Simulation summary

MgLu2O4 (I4/mmm)
functional: HSE06@PBE
computed smallest valence-to-conduction band gap at the same k-point: 5.406 eV

YAlO3 (R-3c)
functional: HSE06
computed smallest valence-to-conduction band gap at the same k-point: 6.793 eV